In the lab, SrCO3 (Pnma) shows a shear modulus of 32 GPa (strontianite (aragonite type), single crystal, 298 K, aggregate from single-crystal stiffnesses, Brillouin spectroscopy). At the revTPSS level, strontianite (SrCO<sub>3</sub>) shows an isotropic shear modulus of 31.1 GPa, an isotropic Young's modulus of 79.4 GPa, an isotropic Poisson's ratio of 0.276, an elastic constant C11 of 68.0 GPa, an elastic constant C12 of 30.6 GPa and an elastic constant C13 of 40.3 GPa.